DFT results

| compound | space group | system | theory | remark | initial-state Si 2p binding-energy shift from the perfect crystal (one atom 3.3 Å from the defect's centre, the highest in value of 3 sorts there) [eV] | initial-state Si 2p binding-energy shift from the perfect crystal (one atom 3.4 Å from the defect's centre) [eV] | initial-state Si 2p binding-energy shift from the perfect crystal (one atom 3.6 Å from the defect's centre) [eV] | initial-state Si 2p binding-energy shift from the perfect crystal (one atom 3.7 Å from the defect's centre) [eV] | initial-state Si 2p binding-energy shift from the perfect crystal (one atom 3.8 Å from the defect's centre) [eV] | initial-state Si 2p binding-energy shift from the perfect crystal (one atom 3.9 Å from the defect's centre) [eV] |
|---|---|---|---|---|---|---|---|---|---|---|
| diamond cubic Si | Fd-3m | C on Si's site next to interstitial Cl, charge +1 | DFT-r2SCAN | such values missed their lab check; one k-point can split like atoms by about 0.3 eV; the frozen core may make Si's shifts 10 to 20% too large | 0.97 | 0.43 | 0.32 | 0.32 | 0.43 | 0.33 |